{"compound": "lanthanum gold antimonide (La3Au3Sb4)", "space_group": "#220", "method": "DFT (r2SCAN)", "a-axis lattice constant [Å]": 10.21}
{"compound": "Nb3Ta2CN4", "space_group": "#187", "system": "zirconium replacing niobium (site 2 of 2), 1 of 12 replaced", "method": "r2SCAN+rVV10", "density of states N(E) averaged over approximately E_F ± 0.4 eV [states/eV per atom]": 0.356}
{"compound": "Ca-Cu-Al compound CaCu2Al", "space_group": "#166", "system": "(11-20) surface plane, d_slab = 12.6 Å", "method": "r2SCAN+D3(BJ)", "density of states N(E) averaged over approximately E_F ± 0.2 eV [states/eV per atom]": 0.510}
{"compound": "K2NiF4-type dibarium stannate", "system": "lead replacing tin, 1 of 5 replaced", "method": "SevenNet-l3i5 (machine-learned potential)", "energy of substitution [eV]": 2.55}
{"compound": "barium gold indium germanide (BaAuIn2Ge)", "space_group": "#42", "method": "DFT (r2SCAN)", "volume [Å3/atom]": 26.0}
{"compound": "Cr-Ir compound CrIr5", "space_group": "#123", "system": "ruthenium replacing iridium (site 2 of 3), 1 of 45 replaced", "method": "DFT (r2SCAN)", "energy of substitution [eV]": -0.10}
{"compound": "sodium lithium titanium fluoride (NaLiTiF6)", "space_group": "#149", "method": "SevenNet-0 (machine-learned potential)", "volume [Å3/atom]": 12.0}
{"compound": "ReSi5N8", "space_group": "#1", "system": "dopants far apart", "method": "hybrid DFT (HSE06)", "remark": "doubtful: the reference from which the result counts may be unsound", "pair interaction energy E_int (negative values indicate attraction) [eV]": 0.402}